First-principles data

Ti3CrGaSe8 (No. 160) | r2SCAN | average atomic basin volume of gallium from Bader analysis 15.1 Å³ | average atomic basin volume of chromium from Bader analysis 10.8 Å³ | average atomic basin volume of titanium from Bader analysis 10.2 Å³ | average atomic basin volume of selenium from Bader analysis 28.8 Å³
IrZr3Hf3Sb2 (No. 189) | r2SCAN | average atomic basin volume of hafnium from Bader analysis 17.1 Å³ | average atomic basin volume of zirconium from Bader analysis 17.6 Å³ | average atomic basin volume of iridium from Bader analysis 28.4 Å³ | average atomic basin volume of antimony from Bader analysis 30.5 Å³
SnPdSrSi2 (No. 107) | r2SCAN | average atomic basin volume of strontium from Bader analysis 18.8 Å³ | average atomic basin volume of palladium from Bader analysis 22.7 Å³ | average atomic basin volume of tin from Bader analysis 25.9 Å³ | average atomic basin volume of silicon from Bader analysis 19.7 Å³
Ba4SbAsCl2 (P2/m) | r2SCAN+rVV10 | average atomic basin volume of barium from Bader analysis 30.6 Å³ | average atomic basin volume of antimony from Bader analysis 55.8 Å³ | average atomic basin volume of arsenic from Bader analysis 48.3 Å³ | average atomic basin volume of chlorine from Bader analysis 36.8 Å³
Tl2Cu(SeO3)2 (C2/m) | r2SCAN+U+rVV10 | average atomic basin volume of thallium from Bader analysis 28.0 Å³ | average atomic basin volume of copper from Bader analysis 12.8 Å³ | average atomic basin volume of selenium from Bader analysis 15.4 Å³ | average atomic basin volume of oxygen from Bader analysis 14.7 Å³
Sc4BiTe3 (No. 65) | r2SCAN+rVV10 | average atomic basin volume of bismuth from Bader analysis 39.6 Å³ | average atomic basin volume of scandium from Bader analysis 12.6 Å³ | average atomic basin volume of tellurium from Bader analysis 38.1 Å³
CrFe14Si (Cmmm) | r2SCAN | average atomic basin volume of chromium from Bader analysis 10.8 Å³ | average atomic basin volume of iron from Bader analysis 11.6 Å³ | average atomic basin volume of silicon from Bader analysis 13.9 Å³
solongoite Ca2B3O8H4Cl | r2SCAN | average atomic basin volume of calcium from Bader analysis 11.8 Å³ | average atomic basin volume of hydrogen from Bader analysis 2.1 Å³ | average atomic basin volume of boron from Bader analysis 1.3 Å³ | average atomic basin volume of oxygen from Bader analysis 14.4 Å³ | average atomic basin volume of chlorine from Bader analysis 28.8 Å³